{"formula": "CPbTi2 MAX phase", "case": "Mg substitutional on Ti, sublattice concentration 1/16", "xc": "MACE-MPA-0 (machine-learned potential)", "ΔE_sub [eV]": 1.97}